Simulation summary

r2SCAN meta-GGA predicts that PbZnAc2 (space group Fm-3m) has a bulk modulus B of 45 GPa.
r2SCAN meta-GGA gives cubic perovskite CaCsF3 (space group Pm-3m) a V/N of 18.5 Å³/atom.
r2SCAN meta-GGA gives ZrN (space group P63/mmc) (+1% [0001] uniaxial strain, lateral dimensions fixed) a N(E) within ~0.2 eV of EF of 0.331 states/eV per atom, an average vF of 4.906 10⁵ m/s, an energy difference ΔE with respect to the unstrained lattice of 2.053 meV per atom and a uniaxial stress (+ tensile, − compressive) of 5.386 GPa.
PBE0 predicts that SnRbBr3 (space group Pm-3m) (+1% (111) biaxial strain, out-of-plane dimension fixed) has a calculated band gap Eg of 2.20 eV.
DFT-LDA predicts that an ultrathin sheet of GaIn3Se3S (biaxially strained in plane by -1.2%) (remark: doubtful) has a valence band maximum below the vacuum level of 6.09 eV.
PET-MAD-S 1.6 (machine-learned potential) predicts that Zr2SiAs (space group Pmn21) has a heat of formation of -0.95 eV per atom.
PET-OMat-S (machine-learned potential) predicts that RuBC (space group P63mc) has a Voigt–Reuss–Hill shear modulus of 78.30 GPa, a Young's modulus (Voigt–Reuss–Hill average) of 216.4 GPa, an elastic modulus C11 of 623.2 GPa, an elastic modulus C12 of 174.3 GPa, an elastic modulus C13 of 149.5 GPa and an elastic modulus C33 of 555.1 GPa.
SevenNet-0+D3(BJ) (machine-learned potential) gives MgGeTi2O6 (space group R3) (under biaxial strain of +3% in the (11-20) plane) a V/N of 11.5 Å³/atom.
SevenNet-l3i5 (machine-learned potential) gives ordered Zr0.75Ti0.25O2 (space group Amm2) (uniaxial [100] strain of -1.5%) a V/N of 11.4 Å³/atom.
LAK gives MoHfEuKO6 (space group F-43m) a total magnetic moment per atom of 0.80 μ_B/atom.
optB88-vdW gives W4S3Se4Te (space group P3m1) a heat of formation of -0.62 eV per atom.
optB88-vdW gives SnHfGeSiO8 (space group P2) a calculated lowest direct band-gap energy E_dir of 2.407 eV.